Crystal & Space group & System & Functional & Result & experiment \\
\hline
Cs$_2$Te$_3$ & #36 & - & r2SCAN+rVV10 with independent particles and HSE06's gap & independent-particle electronic dielectric constant 7.52; polarization anisotropy of the absorption onset 0.38 eV; maximum theoretical power conversion efficiency (PCE) of a solar absorber layer 500 nm thick 29.3 %; abs. coeff. (589 nm) 23.06 per μm & - \\
Li2CuTaS4 & P-42m & - & r2SCAN with independent particles and HSE06's gap & independent-particle electronic dielectric constant 4.20; constringence 15.3; polarization anisotropy of the absorption onset 0.38 eV; abs. coeff. (589 nm) 0.00 per μm & - \\
tetragonal AuCl$_3$Cs perovskite & #139 & gap: HSE06, wavelength: 589, thickness: 30 & r2SCAN with independent particles and HSE06's gap & independent-particle electronic dielectric constant 6.73 & - \\
zinc-blende GaP & F-43m & - & r2SCAN with independent particles and r2SCAN's gap & independent-particle electronic dielectric constant 9.54; polarization anisotropy of the absorption onset 0.00 eV & electronic permittivity = 9.091 \\
Ba$_2$Br$_3$CdI$_3$ & #157 & gap: HSE06, wavelength: 589, thickness: 500 & r2SCAN+rVV10 with independent particles and HSE06's gap & independent-particle electronic dielectric constant 4.35 & - \\
As$_2$Au$_2$CuK$_3$ & #12 & - & r2SCAN+rVV10 with independent particles and HSE06's gap & independent-particle electronic dielectric constant 8.50; polarization anisotropy of the absorption onset 1.09 eV; maximum theoretical power conversion efficiency (PCE) of a solar absorber layer 500 nm thick 30.0 %; abs. coeff. (589 nm) 9.24 per μm & - \\
SbTeI & C2/m & - & an independent-particle absorption spectrum (r2SCAN+D4, shifted to HSE06's gap) & independent-particle electronic dielectric constant 11.31; static birefringence Δn (IPA) 0.617; n(0) (IPA) 3.36; calculated absorption onset relative to the band gap 0.49 eV & - \\
beta-Ga$_2$Se$_3$ & #9 & - & r2SCAN+rVV10 with independent particles and r2SCAN+rVV10's gap & independent-particle electronic dielectric constant 7.65; polarization anisotropy of the absorption onset 0.53 eV & Ga2Se3 (phase not stated): electronic permittivity = 8.9 \\
InSn2Br5 & I4/mcm & - & r2SCAN+rVV10 with independent particles and HSE06's gap & independent-particle electronic dielectric constant 6.02; constringence 9.0; polarization anisotropy of the absorption onset 0.10 eV; maximum theoretical power conversion efficiency (PCE) of a solar absorber layer 500 nm thick 3.4 %; abs. coeff. (589 nm) 0.00 per μm & - \\
Cs2AgI5 & Pmm2 & - & r2SCAN+rVV10 with independent particles and HSE06's gap & independent-particle electronic dielectric constant 6.81; polarization anisotropy of the absorption onset 2.02 eV; maximum theoretical power conversion efficiency (PCE) of a solar absorber layer 500 nm thick 30.0 %; abs. coeff. (589 nm) 41.62 per μm & - \\
NaNbTe2 & R3m, rhombohedral & gap: HSE06, wavelength: 1064, thickness: 500 & r2SCAN+rVV10 with independent particles and HSE06's gap & independent-particle electronic dielectric constant 13.31 & - \\
BeTe$_4$Zn$_3$ & #215 & - & r2SCAN+rVV10 with independent particles and r2SCAN+rVV10's gap & independent-particle electronic dielectric constant 7.86; polarization anisotropy of the absorption onset 0.00 eV & - \\
gamma-Cl$_2$Pd & - & gap: HSE06, wavelength: 589, thickness: 500 & r2SCAN+rVV10 with independent particles and HSE06's gap & independent-particle electronic dielectric constant 5.39 & - \\
HfSb2O6 & P3 & - & r2SCAN with independent particles and HSE06's gap & independent-particle electronic dielectric constant 4.57; constringence 17.9; polarization anisotropy of the absorption onset 0.24 eV; maximum theoretical power conversion efficiency (PCE) of a solar absorber layer 500 nm thick 3.1 %; abs. coeff. (589 nm) 0.00 per μm & - \\
LiAg3O2 & Ibam & - & an independent-particle absorption spectrum (r2SCAN, shifted to HSE06's gap) & independent-particle electronic dielectric constant 6.29; static birefringence Δn (IPA) 0.061; n(0) (IPA) 2.51; polarization anisotropy of the absorption onset 0.35 eV; calculated absorption onset relative to the band gap 0.57 eV & - \\
NbSe2I2 & C2/m & - & r2SCAN+rVV10 with independent particles and r2SCAN+rVV10's gap & independent-particle electronic dielectric constant 6.08; polarization anisotropy of the absorption onset 0.36 eV & - \\
B$_6$InK$_5$O$_{12}$ & #5 & - & r2SCAN with independent particles and HSE06's gap & independent-particle electronic dielectric constant 2.68; constringence 29.6; polarization anisotropy of the absorption onset 0.49 eV; abs. coeff. (589 nm) 0.00 per μm & - \\
BaBeS$_2$ & #119 & - & r2SCAN+rVV10 with independent particles and HSE06's gap & independent-particle electronic dielectric constant 5.58; polarization anisotropy of the absorption onset 0.63 eV; maximum theoretical power conversion efficiency (PCE) of a solar absorber layer 500 nm thick 15.2 %; abs. coeff. (589 nm) 0.00 per μm & - \\
Se$_2$Te & #5 & gap: own, wavelength: 589, thickness: 500 & r2SCAN with independent particles and r2SCAN+D4's gap & independent-particle electronic dielectric constant 15.48 & - \\
As$_2$K$_2$Si & #72 & - & r2SCAN+rVV10 with independent particles and r2SCAN+rVV10's gap & independent-particle electronic dielectric constant 6.57; polarization anisotropy of the absorption onset 0.39 eV & - \\
NaTiON & Pmmn & gap: HSE06, wavelength: 589, thickness: 500 & r2SCAN with independent particles and HSE06's gap & independent-particle electronic dielectric constant 5.81 & - \\
HfO$_2$Se$_2$Zr & #99 & - & r2SCAN with independent particles and HSE06's gap & independent-particle electronic dielectric constant 7.35; polarization anisotropy of the absorption onset 0.49 eV; maximum theoretical power conversion efficiency (PCE) of a solar absorber layer 500 nm thick 11.2 %; abs. coeff. (589 nm) 0.00 per μm & - \\
Cs$_3$P$_{11}$ & #155 & - & r2SCAN with independent particles and HSE06's gap & independent-particle electronic dielectric constant 5.18; polarization anisotropy of the absorption onset 0.07 eV; maximum theoretical power conversion efficiency (PCE) of a solar absorber layer 500 nm thick 9.1 %; abs. coeff. (589 nm) 0.00 per μm & - \\
Cl$_4$LiSc & #10 & - & r2SCAN+rVV10 with independent particles and HSE06's gap & independent-particle electronic dielectric constant 3.29; constringence 31.2; polarization anisotropy of the absorption onset 0.81 eV; abs. coeff. (589 nm) 0.00 per μm & - \\